Computed values

crystal	symmetry	case	theory	result
Hf5Ru6Sn	Immm	B_i⁰, periodic cell with 24 atoms	PBEsol	density of states within about 0.4 eV of the Fermi energy 0.334 states/eV per atom
HfZr3Bi4	Pmmn	Sc_Hf, 1 in every 4 substituted	BEEF-vdW	density of states within about 0.4 eV of the Fermi energy 0.603 states/eV per atom
TaWMo2Ru2Pt2	Cmmm	-	HSE06	density of states within about 0.4 eV of the Fermi energy 0.487 states/eV per atom; WMoRuPt–TaMoRuPt mixing energy (Pmmm endmembers as reference) -3.484 meV per atom
Co2NiAgAl4	Cmmm	-	HSE03	density of states within about 0.4 eV of the Fermi energy 0.329 states/eV per atom
L12 PdCu3	Pm-3m	Ru substituting for Pd, 1 in 8	HSE06	density of states within about 0.4 eV of the Fermi energy 0.299 states/eV per atom
TiMoSe4	-	As_Se (next to 1 Mo and 2 Ti) in a sheet, 12.5% As substitution	HSEsol	density of states within about 0.4 eV of the Fermi energy 0.307 states/eV per atom
La2Au4Ga3Sb	P-4m2	neutral La vacancy, 30-atom cell	HSEsol	density of states within about 0.4 eV of the Fermi energy 0.419 states/eV per atom
Pt2B	P6_3/mmc	Pb_Pt, 1 in every 16 substituted	HSE12s+SOC	density of states within about 0.4 eV of the Fermi energy 0.299 states/eV per atom